First-principles data

formula, space group, case, theory, remark, result
"Au adatom on free-standing 1H-WS2 monolayer with a WS_3 vacancy cut from the upper face, one W removed with three of its S neighbours", -, -, rev-vdW-DF2 on r²SCAN+rVV10 geometries, the same calculation in r2SCAN+rVV10 missed its lab check, "E_bind at the most favourable binding site, free-atom reference, positive when bound 3.08 eV; energy at the penetration transition state, referenced to the free atom -2.52 eV; energy of the lowest-energy site referenced to the adatom on the pristine sheet -2.26 eV; ETS for penetration vs. adatom on the pristine sheet -1.70 eV"
single oxygen atom on a pristine suspended graphene membrane, -, -, r²SCAN+rVV10, barely checked against measurements, "atomic binding energy at the strongest binding site (free-atom reference, exothermic positive) 1.79 eV; energy relative to ½ O2 (at its deepest site) 1.01 eV"
copper (Cu), Fm-3m, "H-O interstitial pair, 108-site supercell, H–O distance 2.64 Å, 2 shared host neighbors, H coordinated by 6 Cu and O by 6 Cu", r²SCAN, not checked against measurements, binding energy Eb (positive values indicate an attractive interaction) 0.043 eV
In adatom on free-standing 1T-phase PtSe2 monolayer with a single Pt monovacancy, -, -, RPBE on r²SCAN+rVV10 geometries, the same calculation in r2SCAN+rVV10 missed its lab check; a much deeper state that heals the lattice may be missing; a lower state that displaces an atom of the sheet isn't counted, "E_bind at the most favourable binding site, free-atom reference, positive when bound 1.90 eV; energy of the lowest-energy site referenced to the adatom on the pristine sheet -0.80 eV"
"one Rh atom on free-standing monolayer 1H-MoS2 with two S vacancies, one in each face and as close as they can be, at 6% biaxial tension", -, -, RPBE on r²SCAN+rVV10 geometries, the same calculation in r2SCAN+rVV10 missed its lab check, "E_bind at the most favourable binding site, free-atom reference, positive when bound 5.14 eV; energy at the penetration transition state, referenced to the free atom -4.68 eV; energy of the lowest-energy site referenced to the adatom on the pristine sheet -2.37 eV; ETS for penetration vs. adatom on the pristine sheet -1.91 eV"
"one Ti atom on a free-standing graphene membrane with an O-substituted one-ring nanopore (6 C atoms missing, 6 rim atoms replaced by O)", -, -, HSE06+rVV10 on r²SCAN+rVV10 geometries, the same calculation in r2SCAN+rVV10 missed its lab check; a lower state that displaces an atom of the sheet isn't counted, "E_bind at the most favourable binding site, free-atom reference, positive when bound 1.56 eV; energy of the lowest-energy site referenced to the adatom on the pristine sheet -0.21 eV"
one Zr atom on free-standing monolayer h-BN with a six-atom hole (one ring) whose 6 rim atoms each carry one H, -, -, r²SCAN+rVV10, this method missed its lab check, "E_bind at the most favourable binding site, free-atom reference, positive when bound 1.25 eV; energy at the penetration transition state, referenced to the free atom -0.99 eV; formation energy at the most stable site, referenced to bulk Zr 4.70 eV; ETS for penetration vs. bulk Zr 4.97 eV; energy of the lowest-energy site referenced to the adatom on the pristine sheet -0.24 eV; ETS for penetration vs. adatom on the pristine sheet 0.03 eV"
aluminum (Al), Fm-3m, "Mn_Al-H_i pair, 3.35 Å pair in a 108-site cell, 2 host atoms common to both first shells, H–Al coordination number 4", RPBE on rescaled r²SCAN geometries, "not checked against measurements; takes r2SCAN's k-mesh correction, which is too large for this functional", binding energy Eb (positive values indicate an attractive interaction) 0.024 eV
"Au single atom on pristine 1T-phase SnS2 monolayer, free-standing", -, -, rev-vdW-DF2 on r²SCAN+rVV10 geometries, the same calculation in r2SCAN+rVV10 missed its lab check, "E_bind at the most favourable binding site, free-atom reference, positive when bound 1.80 eV; energy at the penetration transition state, referenced to the free atom 0.43 eV"
one Sc atom on free-standing monolayer 1H-TaS2 with one S vacancy in the upper face, -, -, RPBE on rev-vdW-DF2 geometries, the same calculation in r2SCAN+rVV10 missed its lab check; a site away from the opening is lower, "E_bind at the most favourable binding site, free-atom reference, positive when bound 4.97 eV; energy of the lowest-energy site referenced to the adatom on the pristine sheet 0.69 eV"
Ti adatom on free-standing 1H-phase MoS2 monolayer under 6% biaxial tension with a top-face and a bottom-face S vacancy placed as close as possible, -, -, HSE06+rVV10 on r²SCAN+rVV10 geometries, the same calculation in r2SCAN+rVV10 missed its lab check, "E_bind at the most favourable binding site, free-atom reference, positive when bound 6.30 eV; energy of the lowest-energy site referenced to the adatom on the pristine sheet -2.56 eV"
one K atom on free-standing monolayer 1H-MoTe2 with one Te vacancy in the upper face, -, -, r²SCAN+rVV10, this method missed its lab check, "E_bind at the most favourable binding site, free-atom reference, positive when bound 2.67 eV; energy at the penetration transition state, referenced to the free atom 2.91 eV; formation energy at the most stable site, referenced to bulk K -1.74 eV; ETS for penetration vs. bulk K 3.83 eV; energy of the lowest-energy site referenced to the adatom on the pristine sheet -1.15 eV; ETS for penetration vs. adatom on the pristine sheet 4.43 eV"